HfTiGe2Si2 (100) [No. 5], 8.7 Å thin film
functional: GGA-PBEsol
density of states within about 0.2 eV of the Fermi level: 0.482 states/eV per atom

Cu, film, in (0001) orientation,, with a thickness of about 10 Å
functional: GGA-PBEsol
density of states within about 0.2 eV of the Fermi level: 0.356 states/eV per atom

HfGe2, (001) film, about 9 Å thick, with Lu for the outermost Hf
functional: SCAN
density of states within about 0.2 eV of the Fermi level: 0.450 states/eV per atom

TiMoC (11-20) [No. 156], 4.5 Å thin film
functional: DFT-LDA
density of states within about 0.2 eV of the Fermi level: 0.870 states/eV per atom

FeCo2NiB2 [Fmm2]
functional: optB86b-vdW
density of states within about 0.2 eV of the Fermi level: 1.022 states/eV per atom
spin polarisation near the Fermi level: -46.72 %
largest spin moment on one atom: 1.813 μB

Ni2GeSi, film, in (100) orientation,, with a thickness of about 9 Å
functional: WC
density of states within about 0.2 eV of the Fermi level: 0.377 states/eV per atom

TaNbW3 (110) [No. 107], 9.1 Å thin film
functional: GGA-PBEsol
density of states within about 0.2 eV of the Fermi level: 0.774 states/eV per atom

bcc W (110), 11.3 Å thin film
functional: optB88-vdW
density of states within about 0.2 eV of the Fermi level: 0.692 states/eV per atom

Ru3Pt (100) [No. 44], 8.1 Å thin film
functional: GGA-PBEsol
density of states within about 0.2 eV of the Fermi level: 1.452 states/eV per atom

NiFe [C2/m], (100) surface, 8.3 Å film
functional: r²SCAN
density of states within about 0.2 eV of the Fermi level: 0.934 states/eV per atom
spin polarisation near the Fermi level: -65.69 %
largest spin moment on one atom: 3.100 μB

TiFeB2 [No. 31]
functional: GGA-PBE
remark: not the ground state
density of states within about 0.2 eV of the Fermi level: 0.559 states/eV per atom
spin polarisation near the Fermi level: 3.29 %
largest spin moment on one atom: 1.364 μB

TiSi [Cmmm], (100) surface, 5.4 Å film
functional: DFT-LDA
density of states within about 0.2 eV of the Fermi level: 0.903 states/eV per atom

NiAg, film, in (110) orientation,, ~8 Å thick, outermost Ag replaced by Cu
functional: vdW-DF2
density of states within about 0.2 eV of the Fermi level: 1.488 states/eV per atom
spin polarisation near the Fermi level: -74.54 %
largest spin moment on one atom: 0.533 μB

hcp Y
functional: GGA-PBE
density of states within about 0.2 eV of the Fermi level: 1.926 states/eV per atom

VMoN2 [P-6m2]
functional: GGA-PBE
density of states within about 0.2 eV of the Fermi level: 0.490 states/eV per atom
mean Fermi velocity: 4.116 10⁵ m/s

body-centered cubic Mo (110), 6.6 Å thin film
functional: GGA-PBEsol
density of states within about 0.2 eV of the Fermi level: 0.997 states/eV per atom

In2PAs (11-20) [No. 166], 7.8 Å thin film
functional: DFT-LDA
remark: doubtful: the k-mesh, or the interpolation on it, may be too coarse
density of states within about 0.2 eV of the Fermi level: 0.459 states/eV per atom

face-centered cubic Al (111), 16.2 Å thin film
functional: DFT-LDA
density of states within about 0.2 eV of the Fermi level: 0.415 states/eV per atom

Si3C2Ge [I-4m2]
functional: GGA-PBEsol
density of states within about 0.2 eV of the Fermi level: 0.196 states/eV per atom

ZrTiNbN3 [Imm2], (010) surface, 4.4 Å film
functional: GGA-PBE
density of states within about 0.2 eV of the Fermi level: 0.514 states/eV per atom

YNi2Ge2 [No. 139]
functional: r²SCAN
density of states within about 0.2 eV of the Fermi level: 0.623 states/eV per atom

LaPd2Sb2 [P4/nmm]
functional: r²SCAN
density of states within about 0.2 eV of the Fermi level: 0.349 states/eV per atom

WPtNi (100) [No. 44], 4.1 Å thin film
functional: DFT-LDA
density of states within about 0.2 eV of the Fermi level: 1.087 states/eV per atom

Fe4Co (0001) [No. 166], 12.3 Å thin film
functional: GGA-PBE
remark: doubtful
density of states within about 0.2 eV of the Fermi level: 0.848 states/eV per atom
spin polarisation near the Fermi level: -43.19 %